Calculated properties

* substitutional Si on the C site near the interface of nitrided SiO2 on 4H-SiC(11-20), 5.3 Å into the 4H-SiC from interface 2, at a site bonded to 4 Si: HISS (remark: one site in one model; the same calculation in HSE06 missed its lab check) ε(+1/0) − E_VBM, 4H-SiC 0.40 eV